First-principles data

GGA-PBEsol gives MoRu₂Al (No. 225) a mean atomic volume of 14 Å^3/atom.